{"formula": "adlayer of dmap on Al/Ni-terminated NiAl(110)", "case": "1.64 nm² cell, dmap: 1-dimethylamino-2-propoxide", "xc": "rev-vdW-DF2", "remark": "the surface itself rearranges; at best metastable in rev-vdW-DF2; a forced packing, past saturation", "work function (4.9 per nm²) [eV]": 3.30, "mean Bader charge per adsorbate (4.9 per nm²) [e]": -0.87}
{"formula": "vapor-phase conversion of GeCl₄ and SiCl₃ into GeCl₃ and SiCl₄ by an abstraction mechanism", "xc": "PBE0-D3(BJ)//ωB97X-D3(BJ)", "remark": "the same calculation in ωB97M-V missed its lab check on activation energies", "activation enthalpy at 298 K (from separated reactants, doublet path) [kJ/mol]": 11.6}
{"formula": "Ti2N", "sg": "P42/mnm", "case": "dissolved Au, rich limits set by the pure elements or spontaneous vacancies, ignoring other compounds", "xc": "r2SCAN meta-GGA", "remark": "this method missed its lab check; this route is in doubt", "equilibrium activation energy of diffusion by Ti vacancies, from its most stable site (Ti-rich) [eV]": 4.94, "equilibrium activation energy of diffusion by Ti vacancies, from its most stable site (N-rich) [eV]": 2.48}
{"formula": "carbon segregated at the Mo(110)∥Ru(0001) coincidence interface", "case": "solute coverage 1 atom per 1.05 nm², 15:16 coincidence cell, 24.7° rotation, Ru strained 3% and 0.9%", "xc": "DFT (PBEsol)", "remark": "not checked against measurements; an idealized interface, with no sites tried inside the Ru", "segregation energy from an interstitial site in bulk Mo (negative if bound) (most stable site) [eV]": -1.22}
{"formula": "glassy Al₂SiO₅", "case": "reaction Al-O + HF → Al-F + H-O of one molecule with one Al-O bond, r(Al–O) = 1.72 Å, θ(Al–O–Si) = 121°, one bond selected for low ETS, attacked Al CN = 4 (O), leaving O CN = 1 (Si) + 1 (Al)", "xc": "r2SCAN+rVV10", "remark": "this method missed its lab check on reaction energies; a learned potential made the glass; other bonds change too; the search is unsure in glasses with a metal; the attacked bond doesn't fully break", "free energy of reaction (each gas at 1 bar, 25 °C) [eV]": -1.12, "free energy of reaction (each gas at 1 bar, 400 °C) [eV]": -0.53, "free energy of reaction (each gas at 1 bar, 900 °C) [eV]": 0.24}
{"formula": "Ir(111), with a quarter layer of O in fcc hollows (2×2)", "case": "Al atom (in CH3Al; bonded to C, and to O and 2 Ir of the surface) of reacted AlHMe2 (split into CH3Al (on Ir and O), H (on Ir) and CH3 (on O)), coverage 0.98 per nm²", "xc": "r2SCAN ΔSCF on r2SCAN+rVV10 geometries", "remark": "not checked against measurements; other products may be lower", "core-level Al 2p3/2 binding-energy shift (relative to Al bonded to H and 2 C in gaseous AlHMe2, after adding the adsorbate-free surface's work function) [eV]": -1.50, "initial-state part of the Al 2p3/2 shift (relative to Al bonded to H and 2 C in gaseous AlHMe2, after adding the adsorbate-free surface's work function) [eV]": 1.47, "final-state (screening) part of the Al 2p3/2 shift (relative to Al bonded to H and 2 C in gaseous AlHMe2, after adding the adsorbate-free surface's work function) [eV]": -2.97}
{"formula": "AlMe3 adsorbed on bare α-quartz SiO2(0001), closed by siloxane bridges", "case": "adsorbed without dissociation, 0.70/nm²", "xc": "r2SCAN+rVV10", "deformation energy of the surface [eV]": 0.06, "deformation energy of the adsorbate [eV]": 0.12, "interaction energy of the deformed adsorbate and surface [eV]": -0.75, "nonlocal dispersion term of the adsorption energy [eV]": -0.31}
{"formula": "bare RuAl(110)", "case": "B atom (bonded to 3 F, and to 2 Ru of the surface) of intact adsorbed BF3, coverage 1.00 per nm²", "xc": "r2SCAN on r2SCAN+rVV10 geometries", "Bader charge of B (ground state) [e]": 1.88, "Bader charge of B (with the core hole, counting its charge) [e]": 1.47, "adsorbate's gain of Bader electrons with the core hole (which overstates the charge transfer)": 0.88}